Calculated properties

| Compound | Case | Method | Si–O(leaving group) Wiberg bond index | IAO-derived charge of the silicon center [e] | Leaving O atom charge (IAO) [e] |
|---|---|---|---|---|---|
| the third transition state in the aqueous cleavage of the Si-O bond of Si(OH)3-OSiH3 (a cluster model of SiO2) by HF with H3PO4 | 3 further explicit waters, etchant at 1 mol/L, its parts already together, associative path; at this point: Si-O breaks | ωB97M-V/SMD//B3LYP-D4 | 0.12 | 1.98 | -0.90 |
| Si-O scission intermediate (SiO2 model cluster: Si(OSiH3)2F-OSiH3, etching species: H2F3⁻, solvent: water) | 3 further explicit waters, etchant at 1 mol/L, associative path; at this point: adduct | ωB97M-V/SMD//B3LYP-D4 | 0.65 | 1.93 | -1.00 |